Calculated properties

monoclinic niobium tetrabromide [C2/m], Te at the Br position (site 3 of 3), 4.17% Te substitution by r2SCAN+D3(BJ) → lattice constant a 12.46 Å, unit-cell edge length b 7.266 Å, c 8.689 Å, mean distance between the dopant and its 2 nearest neighbours 2.696 Å, lattice volume change on a per-atom basis 1.870 %
rhombohedral Ge2SiN4 [R3m], Al at the Ge position (4-fold site), 1-in-8 replacement by PBEsol → lattice constant a 5.706 Å, c 14.02 Å, mean distance between the dopant and its 4 nearest neighbours 1.878 Å, lattice volume change on a per-atom basis 0.280 %
rhombohedral In3AlP2As2 [R3m] by PBE → lattice constant a 4.212 Å, c 41.30 Å
cubic perovskite KMgF3 [Pm-3m] by PBE → lattice constant a 4.046 Å, ρ 3.018 g/cc, average nearest-neighbor distance ⟨dNN⟩ 2.191 Å, avg. distance from Mg to its 6 NNs 2.023 Å [lab value: a = 4.003 Å (parascandolaite), density = 3.15 g/cm³ (perovskite)]
YScInN3 [Imm2] by PBEsol → lattice constant a 3.309 Å, unit-cell edge length b 4.693 Å, c 9.822 Å
K2CaC2O6 [R-3m], Sr substituting for K, 1 in 8 by PBE → lattice constant a 5.434 Å, c 18.89 Å, mean distance between the dopant and its 12 nearest neighbours 2.832 Å, lattice volume change on a per-atom basis 1.884 %
hexagonal WMoTe4 (tungsten molybdenum telluride) [P-6m2], Fe at the Mo position, 1-in-4 replacement by rev-vdW-DF2 → lattice constant a 3.542 Å, c 14.02 Å, mean distance between the dopant and its 6 nearest neighbours 2.658 Å, lattice volume change on a per-atom basis -0.151 %
rutile magnesium fluoride, ε_biaxial = +1.5%, strain plane (001) by PBE → lattice constant a 4.754 Å, c 3.058 Å [lab value: unstrained MgF2 (tetragonal, P42/mnm): a = 4.623, c = 3.052 Å (298 K)]